Calculated properties

compound	system	theory	remark	result
SiI3 adsorbed on CsCl-type RuSi(110) with Ru/Si termination	-	rev-vdW-DF2	-	shortest I–Ru bond length between adsorbate and surface 2.80 Å; shortest Si–Ru bond length between adsorbate and surface 2.32 Å; longest I-Si bond length in the adsorbate 2.76 Å
SiI4 adsorbed on Ru(0001)-(2×2)-O with 0.25 ML O in hcp hollows	coverage 0.99 per nm², intact	r²SCAN+rVV10	at best metastable, as a reacted form is lower in r2SCAN+rVV10	shortest bond from adsorbate I to surface Ru 2.76 Å; shortest bond from adsorbate Si to surface O 1.68 Å; largest I-Si bond length change upon adsorption 0.260 Å
HI/RuAl(110) adsorption system with a bare substrate	coverage 1.00 per nm², intact	RPBE	at best metastable, as a reacted form is lower in r2SCAN+rVV10	shortest bond from adsorbate I to surface Ru 2.80 Å